Calculated properties

Ag2WO4 (Pnnm) was studied in r2SCAN, where its lattice constant a equals 6.174 Å, its lattice constant b equals 10.13 Å and its lattice constant c equals 12.11 Å.

Within r2SCAN+SOC, a Se_{P} center (6-fold site) in MgV6P4 (P-6m2) (1 out of 12) is found to have a density of states within about 0.4 eV of the Fermi level of 0.798 states/eV per atom.

The (001) surface of K2UO4 (I4/mmm) (6.6 Å film) was studied in r2SCAN+SOC, where its ionization potential equals 3.55 eV.

The (0001) face of Rh3Ga2Al2 (R-3m) (20.2 Å thick film) was studied in PBEsol, where its calculated band gap equals 0.00 eV.

The (11-20) face of Hg2Zn3SeTe4 (R3m) (8.7 Å thick film) was studied in PET-MAD-S 1.6 (machine-learned potential), where its surface energy equals 0.27 J/m².

A free-standing 2D crystal of Cu2SnCl6 (R-3) (thickness of 2 layers) was studied in r2SCAN+rVV10, where its electron affinity equals 5.05 eV.

NaLi3C2O6 (P-3m1) was studied in r2SCAN, where its volume equals 10.7 Å³ per atom.

Au2FeCoF12 (P-1) was studied in HSE06, where its net moment equals 0.56 μB per atom.

Within HISS, an Ag_{Ni} center in Ca2Ni6GeC (R-3m) (1 out of 24) is found to have a density of states within about 0.4 eV of the Fermi level of 0.334 states/eV per atom.

Within HSE06, Sc3Hf4Zr4 (P-1) is found to have a density of states within about 0.4 eV of the Fermi level of 1.002 states/eV per atom.

Within PET-OMAD-S (machine-learned potential), the (11-20) face of CaAuAs (P6_3mc) (11.0 Å thick film) (remark: doubtful) is found to have a surface energy of 0.73 J/m².

A Ga_{Zn} center (site 4 of 4) in Zn4STe3 (P3m1) (1 out of 16) was studied in r2SCAN, where its lattice constant a equals 4.211 Å, its lattice constant c equals 13.83 Å, its mean distance from the doped site to its 4 nearest neighbours equals 2.695 Å and its change in volume per atom equals 1.034 %.